Calculated properties

We ran r2SCAN on a substitutional arsenic impurity at the oxygen site (AsO) in rutile SnO$_2$ (dopant: As, 6.25%) and found that its total magnetic moment per cell is 1 Bohr magnetons and its maximum atom-resolved spin moment is 0.446 Bohr magnetons.